Simulation summary

## La2MgZn4Ga3 (P-4m2), (001) surface, ending in Zn over MgGa
r2SCAN meta-GGA results
work function Φ: 3.98 eV

## K2MgH4 (I4/mmm, #139), V(K) defect, in equilibrium with the phases into which the crystal would decompose
r2SCAN with HSE06 band edges results
energy of formation for net charge -1 with the electron chemical potential at the VBM: 4.20 eV